DFT results

Formula & Space group & Case & Method & Result \\
\hline
W$_2$IrRu & P4/mmm, tetragonal & - & r2SCAN & compression modulus 343 GPa \\
SrBiAsO6 & P312 & +2.4% biaxial strain in the (0001) plane & HSE06 & mean atomic volume 14.5 Å³ per atom \\
In$_6$WO$_{12}$ & R-3, rhombohedral & - & r²SCAN+D3(BJ)-ATM & static ε$_r$ 34.4 \\
c-BN & - & [110]–[001] shear strain: +0.75% & non-SCC DFTB (tight binding) & lowest q = 0 optical phonon frequency ν$_{opt}$ (minus sign if imaginary) 854.3 cm-1 \\
ZrVAu & P4/nmm, tetragonal & pressure: 2.5 GPa & r2SCAN & lattice parameter along the a axis 3.351 Å; c lattice constant 9.349 Å; density 10.73 g/cm3; mean nearest-neighbour (NN) spacing 2.776 Å; average Au-site bond length (12 nearest neighbors) 2.998 Å \\
Ca$_2$PdNiZn & Imm2, orthorhombic & +3% biaxial strain parallel to (001), zero out-of-plane strain & PBEsol & density of states within about 0.2 eV of the Fermi energy 0.487 states/eV per atom; strain energy per atom 15.13 meV per atom; mean biaxial stress (tension positive) 3.893 GPa \\
Ni$_5$SiAs & P4/mmm, tetragonal & uniaxial [001] strain of -0.5% & r2SCAN & density of states within about 0.2 eV of the Fermi energy 0.561 states/eV per atom; strain energy per atom 0.099 meV per atom; uniaxial stress σ (positive in tension) -0.430 GPa \\
Pb2SnSTe2 & P3m1 & at 3 GPa & HSE06 & calculated E$_g$^dir 0.582 eV \\